DFT results

compound & symmetry & functional & remark & energy of mixing from Au4GeSb3 and Ag4GeSb3 in the Pm-3m structure [meV/atom] \\
\hline
tetragonal Ag$_{2}$Au$_{2}$GeSb$_{3}$ & P4/mmm & DFT-PBEsol & doubtful: the cell and its end members may not have kept one structure & 3.718 \\